crystal	space group	case	functional	remark	E<sub>f</sub> [eV]
Cu<sub>2</sub>CdSnTe<sub>4</sub>	I-42m, #121	neutral vacancy on the cadmium sublattice, 32-atom supercell, referenced to the pure elements	WC	-	1.27
ordered In<sub>0.5</sub>Al<sub>0.5</sub>N	P3m1, #156	neutral vacancy on the nitrogen sublattice (next to 3 Al and 1 In), 36-atom supercell, referenced to the pure elements	WC	doubtful: it includes the strain energy of another functional's geometry	4.34